gas-phase reaction SnH3I → SnH2 + HI by CCSD(T)//PBE0-D3(BJ) (remark: not checked against measurements; the saddle lies below the separated products) => enthalpy of activation, ΔH‡, at T = 298 K for one step 173.6 kJ mol⁻¹
gas-phase reaction Ru(EtCp)Et(CO)2 → Ru(EtCp)H(CO)2 + C2H4 by ωB97M-V//PBE0-D3(BJ) in PySCF (remark: not checked against measurements) => enthalpy of activation, ΔH‡, at T = 298 K for one step 196.6 kJ mol⁻¹